With r²SCAN, we obtain for a Ga atom (bonded to 4 O; 3.72 Å from the defect) at an O vacancy holding one H (charge -1; as H on metal; the missing O was bonded to 1 In, 2 Ga and 1 Zn; nearest metals Ga at 1.7 Å, Zn at 2.1 Å, In at 2.3 Å, Ga at 2.6 Å and Ga at 3.4 Å) in amorphous In-Ga-Zn oxide (In:Ga:Zn = 1:4:1) (remark: not checked against measurements; a learned potential made the glass; metals trap two of the electrons, and in HSE06 such forms are almost never as stable as charge +1; includes a lasting rearrangement of the glass; without the cell's charged background, about 0.2 eV higher per unit of positive charge; with the core hole its sign may differ) an initial-state ΔBE(Ga 1s) vs. the Ga mean in the defect-free film of 0.48 eV and an initial-state Ga 1s core-level binding energy shift relative to the same atom in the defect-free structure of -0.06 eV. Calculations on Si-Si bond oxidation by H2O2 with F⁻ ions in aqueous solution, SiF3-SiH3 cluster model of silicon (3 additional explicit water molecules, 1 M preassociated etchant, stepwise oxidation) with ωB97M-V/SMD//B3LYP-D4 (remark: this method missed its lab check) yield a ΔE_elec of the reactant complex vs. separated reactants of -27.5 kJ/mol, an electronic energy change from the separated reactants to the first intermediate (adduct) of -84.5 kJ/mol, an electronic energy of the second transition state relative to the separated reactants (Si-O forms and 2 H transfers) of -43.2 kJ/mol, an electronic energy of the second reaction intermediate (adduct) measured from the reactants at infinite separation of -49.3 kJ/mol, an electronic energy of the third transition state relative to the separated reactants (Si-O forms, Si-Si breaks, O-O breaks and H transfer) of -29.1 kJ/mol and an electronic energy of the post-reaction complex with respect to the separated reactants of -644.2 kJ/mol. Calculations on the reaction Cu(hfac)2(g) + 7 N2O(g) → Cu(s) + 5/2 CF4(g) + 7/2 CO2(g) + 4 CO(g) + 7 N2(g) + 2 HF(g) (hfac: hexafluoroacetylacetonate) with rev-vdW-DF2 (remark: this method missed its lab check, putting depositions too far uphill) yield a reaction energy (electronic) of -15.23 eV, a Gibbs free energy of reaction at 200 °C and 1 bar partial pressure of each gas of -24.09 eV, a Gibbs free energy of reaction at 300 °C and 1 bar partial pressure of each gas of -25.76 eV and a Gibbs free energy of reaction at 400 °C and 1 bar partial pressure of each gas of -27.43 eV. Calculations on an oxygen divacancy in quartz-type GeO2 (in the q = 0 charge state) with r²SCAN (remark: such values missed their lab check) yield a ΔE_B(O 1s) w.r.t. perfect bulk (initial-state approx., 1 atom, 1.8 Å from defect center) of -0.08 eV, a ΔE_B(Ge 2p) w.r.t. perfect bulk (initial-state approx., 1 atom, 1.9 Å from defect center) of 0.17 eV, a ΔE_B(Ge 2p) w.r.t. perfect bulk (initial-state approx., 1 atom, 2.1 Å from defect center) of 0.19 eV, a ΔE_B(Ge 2p) w.r.t. perfect bulk (initial-state approx., 1 atom, 2.2 Å from defect center) of 0.14 eV, an initial-state O 1s BE shift vs. pristine bulk (one atom at 2.5 Å from the defect center, lower-valued of 2 distinct environments there) of -0.09 eV and an initial-state chemical shift of the oxygen 1s binding energy, referenced to the perfect lattice, for the atom with the higher value of 2 distinct kinds lying 2.5 Å from the centre of the defect of 0.03 eV.